Computed values

HSE06 hybrid DFT gives TaW$_{2}$MoN$_{4}$ in Amm2 a computed energy gap of 0.00 eV.